## sapphire (aluminium oxide), O self-interstitial, most stable geometry for each charge state
hybrid DFT (HSE06) results
remark: not checked against measurements
lowest eigenvalue of the elastic dipole tensor in charge state 0 (positive for lattice expansion): 9.5 eV
intermediate eigenvalue of the elastic dipole tensor in charge state 0 (positive for lattice expansion): 10.6 eV
largest eigenvalue of the defect force-dipole tensor at charge 0 (positive when the defect expands the lattice): 17.1 eV

## single adsorbed iridium atom on (110)-oriented molybdenum strained 3% in biaxial tension
r²SCAN+rVV10 results
remark: not checked against measurements
adatom migration barrier for hopping in the most favourable direction: 0.759 eV

## interstitially incorporated Ru in H-containing amorphous SiBCN (8% H), EF = E_CBM − Eg/2
DD-PBE0 on r²SCAN geometries results
remark: not checked against measurements; the glass is a bond-switching model; the guest binds to a flaw of the glass in some cells
most stable charge state: 0.00 e

## elemental silicon-I, substitutional Er, atoms exchanged with reservoirs of the pure elements
hybrid DFT (HSE06) results
remark: not converged with the cell's size; the guest's 4f shell is frozen; not checked against measurements
E_form at the VBM (q = +1): 2.24 eV
E_form at the VBM (q = 0): 2.60 eV

## ordered Hf0.5Zr0.5O2 [Pc, monoclinic], complex of the O vacancy and a substitutional C impurity at the O site, polar orthorhombic phase, Hf and Zr in alternate (001) planes, charge 0, on the O site with 2 Zr at 2.03 to 2.16 Å and 1 Hf at 2.13 Å and the O site with 2 Zr at 2.04 to 2.16 Å and 1 Hf at 2.13 Å, atom: O with 2 Hf at 2.09 to 2.15 Å and 1 Zr at 2.10 Å, 2.6 Å from the defect
HSE06 ΔSCF on r²SCAN geometries results
remark: such values missed their lab check
O 1s BE shift referenced to the same crystallographic site in the pristine host: 0.26 eV
O 1s core-level binding energy shift relative to the average over O sites in the perfect crystal: 0.02 eV

## α-quartz SiO2(10-10) with 7.6 vicinal silanols per nm², Cl atom (in Cl3Hf; bonded to Hf; accepting an H bond from O; one of 3 alike) of the adsorbed product of the step O-H* + HfCl4 → O-HfCl3* + HCl, θ = 0.76 nm⁻²
r²SCAN+rVV10 results
remark: the product may have lower forms
d(Cl–Hf): 2.42 angstrom
r(H···A) as hydrogen-bond acceptor from O–H: 2.20 angstrom
Δz above the uppermost heavy atom of the adsorbate-free surface: 2.0 angstrom

## hafnon (hafnium orthosilicate), Hf vacancy, most stable geometry for each charge state
hybrid DFT (HSE06) results
remark: not checked against measurements
lowest principal value of the defect elastic dipole, q = -2, Fermi energy at the valence-band maximum (expansion positive): 4.1 eV
middle of the three eigenvalues of the elastic dipole P, charge state q = -2, Fermi level pinned at the VBM, P > 0 for expansion: 16.0 eV
largest principal value of the elastic dipole tensor in charge state -2 with the Fermi level at the VBM (positive for lattice expansion): 17.2 eV

## 2H-WSe2 [P63/mmc], interstitial Al
DD-RSH-CAM results
nearest-neighbour distance dNN of Al (neighbour: Se), charge +3: 2.51 angstrom
nearest-neighbour distance dNN of Al (neighbour: Se), charge +2: 2.55 angstrom

## SiH4(a) → SiH3(a) + H(a) on the Si-terminated (10-12) face of TaSi2
r²SCAN+rVV10//rev-vdW-DF2 results
remark: the same calculation in rev-vdW-DF2 missed its lab check
activation energy from the adsorbed reactant: 0.06 eV
transition-state level on the energy profile, with the gas-phase reactant as zero: -0.85 eV

## gaseous CuCp(OH2), name: aqua(cyclopentadienyl)copper
ωB97M-V//ωB97X-D3(BJ) results
remark: not checked against measurements
vertical ionization potential: 6.99 eV
first adiabatic ionization energy (cation relaxes to a rearranged structure): 6.83 eV
VEA: 0.12 eV
adiabatic electron affinity (AEA) with the anion as a loose complex of fragments: 0.26 eV
anion VDE (anion is a weakly bound complex of fragments): 1.46 eV

## gaseous Ta(NtBu)(OH)3⁺, doublet, cation of: (tert-butylimido)trihydroxotantalum
ωB97X-D3(BJ) results
Hirshfeld charge q(Ta): 1.01 e
Hirshfeld charge of the tert-butylimido group: 0.15 e
min. Hirshfeld charge, single OH ligand: -0.07 e
maximum Hirshfeld charge among the hydroxo ligands: -0.05 e
Hirshfeld spin population on the Ta atom: 0.08
Hirshfeld spin population (Nα − Nβ) of the tBuN moiety: 0.85

## gaseous H2SO4, name: sulfuric acid
ωB97X-D3(BJ) results
zero-point energy: 1.089 eV
lowest normal-mode frequency (harmonic): 259 cm-1
highest vibrational frequency in the harmonic approximation: 3815 cm-1

## gas-phase reaction SbFBr⁻ → SbBr⁻ + F
ωB97M-V//ωB97X-D3(BJ) results
remark: not checked against measurements; a ground state's spin is unsure
energy change on dissociation at 0 K: 4.42 eV

## the reaction OH* → H* + O* on Ru(10-15)
RPBE//rev-vdW-DF2 results
remark: not checked against measurements
surface reaction energy ΔE, each adsorbate in its own cell: -0.34 eV

## gas-phase dissociation SiMe3(vinyl) → SiMe3 + C2H3
PBE0-D3(BJ)//ωB97X-D3(BJ) results
remark: not checked against measurements
bond dissociation energy (BDE) at 0 K: 4.12 eV

## O vacancy that has trapped two H in amorphous In–Ga–Zn oxide of composition In:Ga:Zn = 1:3:2, EF = EC, 8 sampled sites capable of trapping electrons
HISS results
remark: a learned potential made the glass; not checked against measurements
fraction of sites with thermodynamically stable charge state +2: 50 %
fraction of sites with thermodynamically stable charge state 0: 50 %

## gas-phase dissociative electron attachment e⁻ + Zr(SiMe3)Cl3 → ZrCl3⁻ + SiMe3
ωB97M-V//ωB97X-D3(BJ) results
remark: not checked against measurements; a ground state's spin is unsure
thermochemical threshold at 0 K: 1.01 eV

## ZrIr3B4 [P63/m], r2SCAN structure
DFT-PBEsol results
mean Fermi velocity vF: 3.54 ×10⁵ m/s

## zinc-blende InP [F-43m], interstitial H, with the pure elements as reservoirs
r²SCAN+rVV10 with HSE06 band edges results
remark: not checked against measurements
E_form (EF at midgap): 0.90 eV
equilibrium charge state for a mid-gap Fermi level: 1 e

## gas-phase reaction MoCl3 → MoCl2 + Cl
RPBE//PBE0-D3(BJ) results
molar reaction enthalpy at 298 K: 380.3 kJ/mol

## gas-phase reaction MgCp2(OH2) → MgCp2 + H2O
r²SCAN-D4//PBE0-D3(BJ) results
remark: not checked against measurements
enthalpy of bond dissociation at 298 K: 25.3 kJ/mol

## aqueous-phase Cl2 oxidation of the SiH(SiH3)2-SiH3 cluster model of Si at its Si-Si bond, oxidation by a one-step mechanism, 1 mol dm⁻³ etchant, 3 explicit water molecules added
ωB97M-V/SMD//B3LYP-D4 results
remark: this method missed its lab check
electronic part (gas phase) of the Gibbs activation barrier at 25 °C: 45.4 kJ/mol
implicit solvation term in ΔG‡ (25 °C): -0.2 kJ/mol
contribution of the zero-point energy change to the free energy of activation at 25 °C: 4.0 kJ/mol
finite-temperature enthalpy correction to the Gibbs free energy barrier (without ZPVE) at 25 °C: 2.6 kJ/mol
-TΔS term in the Gibbs free energy barrier at 25 °C: 47.4 kJ/mol

## gas-phase reaction SiF3(OEt) → SiHF3 + MeCHO
ωB97M-V//PBE0-D3(BJ) results
remark: not checked against measurements
enthalpy change of the reaction at 298 K: 176.9 kJ/mol
reaction free energy at 298 K and 1 bar: 128 kJ/mol
reaction free energy at 500 K and 1 bar: 93 kJ/mol
reaction free energy at 700 K and 1 bar: 58 kJ/mol

## SiH2Cl2 adsorbed on Si0.5Ge0.5(100) with OH on the Si and H on the Ge of each dimer, on alternate sides of the row, molecular adsorption, coverage 0.82 nm⁻²
RPBE-D3//r²SCAN+rVV10 results
remark: not checked against measurements; one random arrangement of the alloy
adsorption energy E_ads (negative = exothermic): -0.45 eV